DFT results

Formula	Symmetry	Functional	Result
barium palladium gold antimonide Ba₂PdAu₃Sb₄	P-4m2	r2SCAN+rVV10	Pd quadrupolar coupling constant C_Q (absolute value) 8.59 MHz; highest NQR transition frequency for Pd 2.58 MHz
RbGeH	P2₁/m	r2SCAN+rVV10	Ge quadrupolar coupling constant C_Q (absolute value) 38.7 MHz; highest NQR transition frequency for Ge 6.42 MHz; V_zz(H) 1.02 ×10²¹ V/m²; electric field gradient asymmetry η at the hydrogen nucleus 0.03; H quadrupolar coupling constant C_Q (absolute value) 0.071 MHz; highest NQR transition frequency for H 0.053 MHz
alluaudite-type NaCo₃(HAsO₄)₂(AsO₄)	-	r2SCAN+U	H quadrupolar coupling constant C_Q (absolute value) 0.072 MHz; highest NQR transition frequency for H 0.063 MHz
samarium palladium germanide SmPd₂Ge	Pnma	r2SCAN meta-GGA	Ge quadrupolar coupling constant C_Q (absolute value) 24.0 MHz; highest NQR transition frequency for Ge 3.74 MHz
intermetallic BaPtZn₂	Cmcm	r2SCAN meta-GGA	Zn quadrupolar coupling constant C_Q (absolute value) 19.5 MHz; highest NQR transition frequency for Zn 5.82 MHz
SrV2O6	C2/m	r2SCAN meta-GGA	V quadrupolar coupling constant C_Q (absolute value) 5.36 MHz; highest NQR transition frequency for V 1.14 MHz
KVOF3	Pnma	r2SCAN+U	O quadrupolar coupling constant C_Q (absolute value) 1.39 MHz; highest NQR transition frequency for O 0.388 MHz
cesium potassium bismuth oxide CsKBi₂O₄	C2	r2SCAN meta-GGA	K quadrupolar coupling constant C_Q (absolute value) 3.96 MHz; highest NQR transition frequency for K 1.98 MHz
Ca₆AsN₂Br₃	C2/m	r2SCAN meta-GGA	N quadrupolar coupling constant C_Q (absolute value) 0.514 MHz; highest NQR transition frequency for N 0.389 MHz
intermetallic Sc₃Mg₂Hf₂	Cmmm	r2SCAN meta-GGA	Hf quadrupolar coupling constant C_Q (absolute value) 738 MHz; highest NQR transition frequency for Hf 148 MHz
K₃LiAs₂O₇	C222₁	r2SCAN meta-GGA	As quadrupolar coupling constant C_Q (absolute value) 110 MHz; highest NQR transition frequency for As 55.3 MHz
2H-LiTaS₂	P6₃/mmc	r2SCAN meta-GGA	Ta quadrupolar coupling constant C_Q (absolute value) 502 MHz; highest NQR transition frequency for Ta 108 MHz; V_zz(S) -1.54 ×10²¹ V/m²; electric field gradient asymmetry η at the sulfur nucleus 0.00; S quadrupolar coupling constant C_Q (absolute value) 2.59 MHz; highest NQR transition frequency for S 1.30 MHz
intermetallic ZrNi₂ZnAl₄	I4/mmm	r2SCAN meta-GGA	Ni quadrupolar coupling constant C_Q (absolute value) 8.75 MHz; highest NQR transition frequency for Ni 4.37 MHz; V_zz(Zn) 5.25 ×10²¹ V/m²; electric field gradient asymmetry η at the zinc nucleus 0.00; Zn quadrupolar coupling constant C_Q (absolute value) 15.5 MHz; highest NQR transition frequency for Zn 4.65 MHz
ruthenium aluminum boride Ru₃Al₂B₂	Cmmm	r2SCAN meta-GGA	B quadrupolar coupling constant C_Q (absolute value) 0.446 MHz; highest NQR transition frequency for B 0.229 MHz
barium magnesium indium germanide BaMgIn₂Ge	Imm2	r2SCAN meta-GGA	Mg quadrupolar coupling constant C_Q (absolute value) 3.99 MHz; highest NQR transition frequency for Mg 1.19 MHz; V_zz(Ge) -11.1 ×10²¹ V/m²; electric field gradient asymmetry η at the germanium nucleus 0.17; Ge quadrupolar coupling constant C_Q (absolute value) 52.6 MHz; highest NQR transition frequency for Ge 8.74 MHz
intermetallic Sm₂Cu₂In	P4/mbm	r2SCAN meta-GGA	In quadrupolar coupling constant C_Q (absolute value) 180 MHz; highest NQR transition frequency for In 30.0 MHz
barium iridium gallium silicide BaIr₂GaSi	P4/nmm	r2SCAN meta-GGA	Ga quadrupolar coupling constant C_Q (absolute value) 0.559 MHz; highest NQR transition frequency for Ga 0.280 MHz; V_zz(Si) -1.08 ×10²¹ V/m²; electric field gradient asymmetry η at the silicon nucleus 0.00
barium bismuth copper telluride BaBiCuTe₃	P2₁/m	r2SCAN+rVV10	Bi quadrupolar coupling constant C_Q (absolute value) 133 MHz; highest NQR transition frequency for Bi 21.9 MHz; V_zz(Cu) 2.10 ×10²¹ V/m²; electric field gradient asymmetry η at the copper nucleus 0.08; Cu quadrupolar coupling constant C_Q (absolute value) 11.2 MHz; highest NQR transition frequency for Cu 5.59 MHz
ScZr3F15	R-3c	r2SCAN meta-GGA	Zr quadrupolar coupling constant C_Q (absolute value) 17.3 MHz; highest NQR transition frequency for Zr 5.16 MHz
cesium copper scandium telluride CsCu₂Sc₃Te₆	C2/m	r2SCAN+rVV10	Cu quadrupolar coupling constant C_Q (absolute value) 6.60 MHz; highest NQR transition frequency for Cu 3.56 MHz
Ti6CoNi	I4/mmm	r2SCAN meta-GGA	Ni quadrupolar coupling constant C_Q (absolute value) 1.76 MHz; highest NQR transition frequency for Ni 0.881 MHz
RuAlSi	P-1	r2SCAN meta-GGA	Al quadrupolar coupling constant C_Q (absolute value) 5.76 MHz; highest NQR transition frequency for Al 1.56 MHz; V_zz(Si) 2.35 ×10²¹ V/m²; electric field gradient asymmetry η at the silicon nucleus 0.97
LaIr2GaGe	P4/nmm	r2SCAN meta-GGA	Ga quadrupolar coupling constant C_Q (absolute value) 12.1 MHz; highest NQR transition frequency for Ga 6.07 MHz; V_zz(Ge) -4.24 ×10²¹ V/m²; electric field gradient asymmetry η at the germanium nucleus 0.00; Ge quadrupolar coupling constant C_Q (absolute value) 20.1 MHz; highest NQR transition frequency for Ge 3.35 MHz
BaCu2S2	P-3m1	r2SCAN meta-GGA	Cu quadrupolar coupling constant C_Q (absolute value) 8.77 MHz; highest NQR transition frequency for Cu 4.38 MHz; V_zz(S) -1.24 ×10²¹ V/m²; electric field gradient asymmetry η at the sulfur nucleus 0.00; S quadrupolar coupling constant C_Q (absolute value) 2.08 MHz; highest NQR transition frequency for S 1.04 MHz
K₂SnI₂Cl₂	C2/m	r2SCAN+rVV10	Cl quadrupolar coupling constant C_Q (absolute value) 11.8 MHz; highest NQR transition frequency for Cl 5.93 MHz
lithium thorium iridium silicide LiTh₂Ir₄Si₃	P-4m2	r2SCAN meta-GGA	Th quadrupolar coupling constant C_Q (absolute value) 1686 MHz; highest NQR transition frequency for Th 506 MHz
ZrNiGa2	Cmcm	r2SCAN meta-GGA	Ni quadrupolar coupling constant C_Q (absolute value) 13.6 MHz; highest NQR transition frequency for Ni 7.09 MHz; V_zz(Ga) 4.71 ×10²¹ V/m²; electric field gradient asymmetry η at the gallium nucleus 0.23; Ga quadrupolar coupling constant C_Q (absolute value) 19.5 MHz; highest NQR transition frequency for Ga 9.82 MHz
K2Cu2US4	C2/m	r2SCAN meta-GGA	Cu quadrupolar coupling constant C_Q (absolute value) 6.05 MHz; highest NQR transition frequency for Cu 3.28 MHz
Ta₃B₂S	P6₃/mmc	r2SCAN meta-GGA	S quadrupolar coupling constant C_Q (absolute value) 4.37 MHz; highest NQR transition frequency for S 2.18 MHz
intermetallic Sr₂Pd₄In₃Ga	P-4m2	r2SCAN meta-GGA	Ga quadrupolar coupling constant C_Q (absolute value) 12.3 MHz; highest NQR transition frequency for Ga 6.14 MHz
manganese vanadium chloride Mn₂VCl₆	C2/m	r2SCAN+U+rVV10	V quadrupolar coupling constant C_Q (absolute value) 0.518 MHz; highest NQR transition frequency for V 0.111 MHz
potassium lithium scandium bromide KLiScBr₅	C2/c	r2SCAN+rVV10	Li quadrupolar coupling constant C_Q (absolute value) 0.031 MHz; highest NQR transition frequency for Li 0.016 MHz; V_zz(Sc) 1.50 ×10²¹ V/m²; electric field gradient asymmetry η at the scandium nucleus 0.37; Sc quadrupolar coupling constant C_Q (absolute value) 8.00 MHz; highest NQR transition frequency for Sc 1.69 MHz